First-principles data

Within hybrid DFT (HSE06), AsILi6O5 (F-43m) is found to have a computed band gap Eg of 5.34 eV. SnSe (P21/m) was studied in rVV10, where its highest zone-center phonon frequency of the computed cell equals 150.6 1/cm. Within r²SCAN+D3(BJ), Li2AgBiBr6 (R3) (+3% biaxial strain in the (0001) plane) is found to have a lowest Γ-point phonon frequency excluding acoustic modes (imaginary reported as negative) of 36.32 1/cm, an average electronic part of the relative permittivity of 4.389, an orientationally averaged refractive index in the long-wavelength limit of 2.095 and an extraordinary minus ordinary refractive index of -0.028. NiPdGaAl (F-43m) was studied in SevenNet-l3i5 (machine-learned potential), where its volume per atom equals 13.6 Å³ per atom. Within hybrid DFT (HSE06), AlBN2 (Cm) (-1.5% isotropic strain within the (001) plane) is found to have a computed band gap Eg of 4.20 eV. Within DFT (r2SCAN), Cd2Te3Zn (Cmc2_1) (remark: without LO-TO splitting) is found to have an ω_max(Γ) of 181 1/cm. Au3S4Ta (P-43m) was studied in DFT (r2SCAN), where its ΔEf equals -0.40 eV atom⁻¹. Within PBEsol+DMFT, IrRh2Sb (I4/mmm) (constrained to the Rh2CoSb lattice) is found to have a largest screened d-shell local moment in the paramagnetic phase of 0.152 μB, a maximum equal-time d-shell moment of 1.187 μB and a quasiparticle mass enhancement of 1.147. Within DFT (PBEsol), ordered Mg0.25Cd0.75O (P-43m) (uniaxial strain ∥ [110]: -1.5%) is found to have a strain energy of 0.668 meV/atom and a uniaxial normal stress (compression negative) of -0.960 GPa. Within DFT (LDA), ordered Sr0.5Ca0.5O (I4_1/amd) (uniaxial strain ∥ [110]: -1.5%) is found to have a computed lowest direct band-gap energy E_dir of 3.275 eV. Pt4AuCuSn2 (Amm2) was studied in DFT (r2SCAN), where its volume per atom equals 16.4 Å³ per atom. Within SG4, AsBa (C2/m) is found to have a DOS within ~0.2 eV of EF of 0.135 states/eV per atom. Ta3Ti (Immm) (under an applied pressure of 8 GPa) was studied in PBEsol+DMFT, where its largest screened d-shell local moment in the paramagnetic phase equals 0.206 μB, its maximum equal-time d-shell moment equals 1.620 μB and its quasiparticle mass enhancement equals 1.056. Within DFT (PBEsol), AlAs3Ga4P2 (R3m) is found to have a compression modulus of 76 GPa. ordered Mg0.5Zn0.5S (P3m1) (uniaxial strain ∥ [1-100]: +3%) was studied in vdW-DF-cx, where its strain energy equals 3.768 meV/atom and its uniaxial normal stress (compression negative) equals 1.878 GPa. Within DFT (r2SCAN), ordered GeS0.5Se1.5 (C2) is found to have a lowest Γ-point phonon frequency excluding acoustic modes (imaginary reported as negative) of 57.86 1/cm, an average κL at 300 K of 4.085 W/m-K and a direction-averaged lattice contribution to the thermal conductivity at 300 K with every element isotopically pure of 4.218 W/m-K.